Calculated properties

compound	system	method	remark	result
glassy InGaZnO4	In atom (bonded to 5 O; 2.97 Å from the defect) at interstitial H (charge -1; as a hydroxyl; nearest metals Zn at 2.6 Å, Ga at 2.7 Å, In at 2.7 Å, Zn at 2.8 Å and Ga at 2.8 Å)	HSE06 on r2SCAN geometries	such values missed their lab check, which had only other elements; a learned potential made the glass; metals trap two of the electrons, and in HSE06 such forms are almost never as stable as charge +1	quadrupole coupling C_Q of ¹¹⁵In -146 MHz
amorphous indium zinc oxide with an atomic In:Zn ratio of 1:3	In atom (bonded to 5 O; to 6 O without the defect; 2.53 Å from the defect) at an O vacancy holding one H (charge +1; as H on metal; the missing O was bonded to 2 In and 2 Zn; nearest metals In at 2.1 Å, Zn at 2.2 Å, In at 2.5 Å, Zn at 2.7 Å and Zn at 2.7 Å)	HSE06 on r2SCAN geometries	such values missed their lab check, which had only other elements; a learned potential made the glass	quadrupole coupling C_Q of ¹¹⁵In 146 MHz
amorphous indium zinc oxide with an atomic In:Zn ratio of 1:1	In atom (with a share of the trapped electrons; neighbours O at 2.08, 2.18, 2.33 and 2.57 Å; nearest metal Zn at 2.82 Å; 3.64 Å from the defect) at interstitial H (charge -1; as a hydroxyl; nearest metals Zn at 2.4 Å, Zn at 2.4 Å, Zn at 2.5 Å, In at 2.7 Å and In at 3.0 Å)	r²SCAN	such values missed their lab check, which had only other elements; a learned potential made the glass; it may ionize in a larger cell; metals trap two of the electrons, and in HSE06 such forms are almost never as stable as charge +1	quadrupole coupling C_Q of ¹¹⁵In -343 MHz; field-gradient asymmetry η 0.59
amorphous oxide with a metal composition of In:Ga:Zn = 10:1:1	In atom (with a share of the trapped electrons; neighbours O at 2.12, 2.16, 2.16 and 2.16 Å; nearest metal Ga at 2.81 Å; 5.45 Å from the defect) at interstitial H (charge -1; as a hydroxyl; nearest metals In at 2.6 Å, Ga at 2.7 Å, In at 2.7 Å, In at 2.7 Å and In at 2.8 Å)	HSE06 on r2SCAN geometries	such values missed their lab check, which had only other elements; a learned potential made the glass; it may ionize in a larger cell; metals trap two of the electrons, and in HSE06 such forms are almost never as stable as charge +1	quadrupole coupling C_Q of ¹¹⁵In -149 MHz; field-gradient asymmetry η 0.51
amorphous indium gallium oxide with an atomic In:Ga ratio of 3:1	In atom (with a share of the trapped electrons; neighbours O at 2.08, 2.22, 2.26 and 2.29 Å; nearest metal In at 2.88 Å; 1.91 Å from the defect) at an O vacancy (charge 0; the missing O was bonded to 3 In and 1 Ga; nearest metals In at 1.9 Å, In at 2.2 Å, In at 2.5 Å, Ga at 3.1 Å and Ga at 3.5 Å)	LAK on r2SCAN geometries	such values missed their lab check, which had only other elements; a learned potential made the glass; it may ionize in a larger cell; includes a lasting rearrangement of the glass; the sign means little, as η is near 1	quadrupole coupling C_Q of ¹¹⁵In -208 MHz; field-gradient asymmetry η 0.98
amorphous In-Ga-Zn oxide (In:Ga:Zn = 5:1:6)	In atom (bonded to 6 O; 3.06 Å from the defect) at interstitial H (charge -1; as a hydroxyl; nearest metals Zn at 2.3 Å, Zn at 2.4 Å, In at 2.7 Å, In at 2.7 Å and In at 3.1 Å)	r²SCAN	such values missed their lab check, which had only other elements; a learned potential made the glass; metals trap two of the electrons, and in HSE06 such forms are almost never as stable as charge +1; includes a lasting rearrangement of the glass	quadrupole coupling C_Q of ¹¹⁵In -198 MHz; field-gradient asymmetry η 0.37
amorphous oxide with a metal composition of In:Ga:Zn = 2:1:1	In atom (bonded to 5 O at 2.11 to 2.25 Å), defect-free, melt-quenched sample 7	HSE06 on r2SCAN geometries	such values missed their lab check, which had only other elements; a learned potential made the glass	quadrupole coupling C_Q of ¹¹⁵In -182 MHz
amorphous In-Ga-Zn oxide (In:Ga:Zn = 3:1:2)	In atom (bonded to 4 O and 1 H; to 5 O without the defect; 1.84 Å from the defect) at an O vacancy holding one H (charge +1; as H on metal; the missing O was bonded to 3 In and 1 Zn; nearest metals Zn at 1.7 Å, In at 2.2 Å, In at 2.5 Å, In at 2.6 Å and In at 3.4 Å)	r²SCAN	such values missed their lab check, which had only other elements; a learned potential made the glass; includes a lasting rearrangement of the glass	quadrupole coupling C_Q of ¹¹⁵In 181 MHz; field-gradient asymmetry η 0.78
amorphous oxide with a metal composition of In:Ga:Zn = 4:1:1	In atom (bonded to 6 O at 2.14 to 2.30 Å) (the lower in coupling of 2 such), defect-free, melt-quenched sample 4	r2SCAN with semicore states	such values missed their lab check, which had only other elements; a learned potential made the glass; the sign means little, as η is near 1	quadrupole coupling C_Q of ¹¹⁵In -105 MHz
amorphous In2O3	In atom (bonded to 5 O; 2.53 Å from the defect) at interstitial H (charge +1; as a hydroxyl; nearest metals In at 2.5 Å, In at 2.6 Å, In at 2.9 Å, In at 3.1 Å and In at 3.3 Å)	LAK on r2SCAN geometries	such values missed their lab check, which had only other elements; a learned potential made the glass; the structure isn't a minimum in HSE06	quadrupole coupling C_Q of ¹¹⁵In 332 MHz
amorphous In-Ga-Zn oxide (In:Ga:Zn = 1:2:1)	In atom (with a share of the trapped electrons; neighbours O at 2.10, 2.16, 2.28 and 2.45 Å; nearest metal Ga at 2.55 Å; 4.36 Å from the defect) at an O vacancy holding one H (charge -1; as H on metal; the missing O was bonded to 1 In, 1 Ga and 1 Zn; nearest metals In at 2.0 Å, Zn at 2.1 Å, Ga at 2.6 Å, Ga at 3.2 Å and Zn at 3.5 Å)	r²SCAN	such values missed their lab check, which had only other elements; a learned potential made the glass; metals trap two of the electrons, and in HSE06 such forms are almost never as stable as charge +1; includes a lasting rearrangement of the glass	quadrupole coupling C_Q of ¹¹⁵In -375 MHz; field-gradient asymmetry η 0.53
amorphous In-Ga-Zn oxide (In:Ga:Zn = 3:2:1)	In atom (bonded to 5 O at 2.10 to 2.19 Å), defect-free, quenched sample 2	r²SCAN	such values missed their lab check, which had only other elements; a learned potential made the glass	quadrupole coupling C_Q of ¹¹⁵In -178 MHz; field-gradient asymmetry η 0.65
amorphous indium zinc oxide with an atomic In:Zn ratio of 2:1	In atom (bonded to 5 O; 3.00 Å from the defect) at an O vacancy (charge 0; the missing O was bonded to 3 In and 1 Zn; nearest metals In at 1.7 Å, Zn at 1.8 Å, In at 2.2 Å, In at 3.0 Å and In at 3.3 Å)	LAK on r2SCAN geometries	such values missed their lab check, which had only other elements; a learned potential made the glass; it may ionize in a larger cell	quadrupole coupling C_Q of ¹¹⁵In -330 MHz
amorphous oxide with a metal composition of In:Ga:Zn = 1:3:6	In atom (with a share of the trapped electrons; neighbours O at 2.06, 2.11 and 2.41 Å; nearest metal Zn at 2.57 Å; 2.63 Å from the defect) at interstitial H (charge -1; as a hydroxyl; nearest metals Zn at 2.4 Å, Zn at 2.4 Å, In at 2.6 Å, Zn at 2.7 Å and Zn at 2.7 Å)	r²SCAN	such values missed their lab check, which had only other elements; a learned potential made the glass; metals trap two of the electrons, and in HSE06 such forms are almost never as stable as charge +1	quadrupole coupling C_Q of ¹¹⁵In 437 MHz; field-gradient asymmetry η 0.08
amorphous In-Ga-Zn oxide (In:Ga:Zn = 1:3:2)	In atom (neighbours O at 2.05, 2.06, 2.08 and 2.11 Å; nearest metal Zn at 3.10 Å; 3.49 Å from the defect) at interstitial H (charge +1; as a hydroxyl; nearest metals Zn at 2.5 Å, In at 2.7 Å, Zn at 2.8 Å, Ga at 3.0 Å and Zn at 3.0 Å)	LAK on r2SCAN geometries	such values missed their lab check, which had only other elements; a learned potential made the glass	quadrupole coupling C_Q of ¹¹⁵In 289 MHz; field-gradient asymmetry η 0.18
amorphous oxide with a metal composition of In:Ga:Zn = 2:1:2	In atom (with a share of the trapped electrons; neighbours O at 2.10, 2.24, 2.32, 2.39 and 2.43 Å; nearest metal In at 2.83 Å; 2.41 Å from the defect) at interstitial H (charge -1; as a hydroxyl; nearest metals Ga at 2.3 Å, In at 2.4 Å, In at 2.6 Å, Zn at 2.7 Å and In at 2.9 Å)	LAK on r2SCAN geometries	such values missed their lab check, which had only other elements; a learned potential made the glass; metals trap two of the electrons, and in HSE06 such forms are almost never as stable as charge +1	quadrupole coupling C_Q of ¹¹⁵In -306 MHz; field-gradient asymmetry η 0.29
amorphous In-Ga oxide (In:Ga = 1:2)	In atom (bonded to 6 O; 2.68 Å from the defect) at interstitial H (charge +1; as a hydroxyl; nearest metals Ga at 2.4 Å, In at 2.5 Å, Ga at 2.6 Å, In at 2.7 Å and Ga at 2.8 Å)	HSE06 on r2SCAN geometries	such values missed their lab check, which had only other elements; a learned potential made the glass; the sign means little, as η is near 1	quadrupole coupling C_Q of ¹¹⁵In 177 MHz
amorphous oxide with a metal composition of In:Ga:Zn = 5:1:3	In atom (bonded to 5 O at 2.07 to 2.17 Å) (the lower in coupling of 2 such), defect-free, melt-quenched sample 4	LAK on r2SCAN geometries	such values missed their lab check, which had only other elements; a learned potential made the glass; the sign means little, as η is near 1	quadrupole coupling C_Q of ¹¹⁵In 192 MHz